* ordered Ba₁.₅Ca₀.₅Pd [No. 12]: r2SCAN+rVV10 V/N 41 Å^3/atom
* Pt₃Rh₂Ru₄ [No. 12]: DFT (r2SCAN) imaginary part of the dielectric constant due to interband transitions at 0.5 eV 202, imaginary part of the dielectric constant due to interband transitions at 0.75 eV 162, imaginary part of the dielectric constant due to interband transitions at 1 eV 116, imaginary part of the dielectric constant due to interband transitions at 1.25 eV 82, imaginary part of the dielectric constant due to interband transitions at 1.5 eV 62, imaginary part of the dielectric constant due to interband transitions at 2 eV 39
* C19H15BrO3 [P-1]: r2SCAN+rVV10 calculated energy gap 2.3 eV
* Rb2PuO3 [C2/m]: r2SCAN shifted to the HSE06 gap static index of refraction (electronic only) 1.91, ε_inf 3.65, real part of the complex refractive index at 589 nm 1.99, Δn (long-wavelength limit) 0.175, Δn(589 nm) 0.257, Abbe number 9.7
* CuMg₅Zn₄ [No. 123]: DFT (r2SCAN) imaginary part of the dielectric constant due to interband transitions at 0.5 eV 73, imaginary part of the dielectric constant due to interband transitions at 0.75 eV 64, imaginary part of the dielectric constant due to interband transitions at 1 eV 74, imaginary part of the dielectric constant due to interband transitions at 1.25 eV 51, imaginary part of the dielectric constant due to interband transitions at 1.5 eV 26, imaginary part of the dielectric constant due to interband transitions at 2 eV 8.7
* Ag₄Mg [No. 12]: DFT (r2SCAN) plasma frequency ωp 8.17 eV, vF,rms 12.8 ×10⁵ m/s, λ × ρ0 9.71 ×10⁻¹⁶ Ω m², ħω_p,min 7.87 eV, ωp,max 8.64 eV, ρλ product along the best axis 8.81 ×10⁻¹⁶ Ω m²
* AgBaS₃Sc [No. 63]: DFT (r2SCAN) hull distance 47 meV atom⁻¹, atomisation energy per atom 4.72 eV atom⁻¹, mass density 4.68 g/cm3
* CeAg2UO2Se2 [P4mm]: DFT (r2SCAN) Ce spin moment magnitude (with SOC) 0.96 Bohr magnetons, U spin moment magnitude (with SOC) 2.07 Bohr magnetons, net spin magnetisation including spin-orbit coupling 3.82 μB per formula unit
* RbPuO(AsO4) [C2/c]: r2SCAN+U minimum As–O interatomic distance 1.69 angstrom, minimum Pu–O interatomic distance 2.09 angstrom, minimum Rb–O interatomic distance 2.73 angstrom
* GdRu3B2 [P6/mmm], 155Gd Mössbauer spectrum: DFT (r2SCAN) Gd Mössbauer isomer shift with respect to a source in SmPd₃ 0.31 mm/s, gadolinium nuclear quadrupole coupling e²Qq 11.85 mm/s, electric field gradient Vzz at Gd 26.9 ×10²¹ V/m², EFG asymmetry parameter η at the Gd site 0.00
* CsCuF₅Pd [No. 74]: DFT (r2SCAN) effective electron mass in the c direction 7.5 m_0, electron effective mass along b 16 m_0, electron mass parallel to the a-axis 22 m_0
* Ga₈RuZr₂ [No. 123]: DFT (r2SCAN) enthalpy of formation -0.5 eV atom⁻¹